Calculated properties

PBEsol gives antiperovskite Cr₃GaN a bulk modulus B_0 of 262 GPa. PBEsol gives L12 Fe₃Pt [Pm-3m] a bulk modulus B_0 of 182 GPa.